Calculated properties

We ran r²SCAN+rVV10 on AgCd$_2$InSe$_4$ (I$\bar{4}$2m) and found that its effective mass of holes in the a–b plane is 0.80 mₑ and its m$_h$* along c is 0.53 mₑ. We ran r2SCAN meta-GGA on La$_3$BiO$_4$Cl$_4$ (Amm2) and found that its m$_h$* along c is 1.6 mₑ, its hole effective mass along a is 1.8 mₑ and its hole effective mass along the b axis is 3.5 mₑ. When SrCaMnGaO$_5$ (C2) is calculated with r²SCAN+U, the valence-band hole effective mass at an angle of 2° to the reciprocal axis a* is 2.2 mₑ, the hole band mass in a direction inclined at 2° to [001] is 3.8 mₑ and the hole effective mass along the b axis is 3.9 mₑ. When Rb$_3$DyY$_2$Se$_6$ (C2/m) is calculated with r²SCAN+rVV10, the hole effective mass along the b axis is 0.53 mₑ, the hole effective mass along a is 0.54 mₑ and the out-of-plane hole effective mass (⊥ ab) is 3.5 mₑ. We ran r²SCAN+rVV10 on K$_2$AgPuCl$_8$ (P2/m) and found that its hole effective mass along the b axis is 1.5 mₑ and its effective mass of holes at an angle of 9° to [101] is 16 mₑ. We ran r²SCAN+rVV10 on Cd2ZnSe2S (Cmc21) and found that its hole effective mass along a is 0.57 mₑ, its hole effective mass along the b axis is 1.0 mₑ and its m$_h$* along c is 1.5 mₑ. When PbP$_2$O$_6$ (P2$_1$/c) is calculated with r2SCAN meta-GGA, the m$_h$ at 4° to [100] is 3.9 mₑ, the hole effective mass along the b axis is 41 mₑ and the hole effective mass at 4° from the normal to the ab plane is 46 mₑ. We ran r²SCAN+rVV10 on Rb$_2$LiSrBr$_5$ (Cmc2$_1$) and found that its hole effective mass along a is 3.9 mₑ, its m$_h$* along c is 6.2 mₑ and its hole effective mass along the b axis is 46 mₑ. We ran r²SCAN+rVV10 on CsAgNpS3 (Cmcm) and found that its hole effective mass along a is 1.7 mₑ, its m$_h$* along c is 2.4 mₑ and its hole effective mass along the b axis is 28 mₑ. We ran r²SCAN+rVV10 on C$_{22}$H$_{16}$Cl$_2$CuN$_8$O$_8$ (P$\bar{1}$) and found that its valence-band hole effective mass at an angle of 5° to the reciprocal axis a* is 25 mₑ. When SrFeSn(PO4)3 (R-3) is calculated with r²SCAN+U, the effective mass of holes in the a–b plane is 11 mₑ and the m$_h$* along c is 17 mₑ. We ran r²SCAN+rVV10 on C$_{16}$H$_{17}$N$_3$O$_2$ (P$\bar{1}$) and found that its m$_h$ at 4° to [100] is 5.6 mₑ and its hole band mass in a direction inclined at 8° to [001] is 28 mₑ. When C$_{16}$H$_{12}$F$_5$NO$_2$ (P2$_1$) is calculated with r²SCAN+rVV10, the hole effective mass along a is 4.8 mₑ and the hole effective mass along the b axis is 21 mₑ. When Ca$_3$Al$_2$TiSi$_3$O$_{13}$F$_2$ (P$\bar{1}$) is calculated with r2SCAN meta-GGA, the m$_h$ at 12° to [100] is 5.5 mₑ, the effective mass of holes at 25° to the b-axis is 14 mₑ and the effective mass of holes at an angle of 9° to [1$\bar{1}$1] is 15 mₑ. We ran r²SCAN+rVV10 on C$_{44}$H$_{30}$N$_4$ (P$\bar{1}$) and found that its effective mass of holes at an angle of 4° to [10$\bar{1}$] is 3.6 mₑ, its valence-band hole effective mass at an angle of 21° to the reciprocal axis a* is 10 mₑ and its effective mass of holes at 5° to the b-axis is 40 mₑ. We ran r²SCAN+rVV10 on C10H8N2O2 (Pc) and found that its hole effective mass along a is 2.0 mₑ and its out-of-plane hole effective mass (⊥ ab) is 48 mₑ. We ran r2SCAN meta-GGA on CaEu2B10O19 (C2) and found that its hole effective mass at 7° from the normal to the ab plane is 3.4 mₑ and its m$_h$ at 7° to [100] is 38 mₑ. We ran r2SCAN meta-GGA on BiAlRuO$_6$ (P4$_2$nm) and found that its effective mass of holes in the a–b plane is 7.2 mₑ and its m$_h$* along c is 0.57 mₑ. When C$_6$H$_7$N$_3$O$_2$ (P2$_1$/c) is calculated with r²SCAN+rVV10, the m$_h$ at 4° to [100] is 1.7 mₑ, the hole effective mass along the b axis is 5.5 mₑ and the hole effective mass at 4° from the normal to the ab plane is 22 mₑ. We ran r²SCAN+rVV10 on Cs3La3HfS8 (R-3m) and found that its effective mass of holes in the a–b plane is 1.5 mₑ and its m$_h$* along c is 4.9 mₑ. We ran r²SCAN+rVV10 on C$_{19}$H$_{24}$N$_4$O$_2$ (P1) and found that its hole band mass in a direction inclined at 2° to [001] is 2.5 mₑ, its m$_h$ at 5° to [100] is 11 mₑ and its m$_h$* (3° from b*) is 22 mₑ. When UVO$_5$ (Pbcm) is calculated with r²SCAN+U, the hole effective mass along a is 46 mₑ. When SrAgSBr (R$\bar{3}$m) is calculated with r²SCAN+rVV10, the effective mass of holes in the a–b plane is 2.6 mₑ and the m$_h$* along c is 3.0 mₑ. We ran r²SCAN+rVV10 on Ba$_2$Hf$_3$Se$_8$ (C2/m) and found that its hole effective mass along the b axis is 0.62 mₑ, its hole effective mass at 8° from the normal to the ab plane is 1.0 mₑ and its m$_h$ at 8° to [100] is 6.6 mₑ.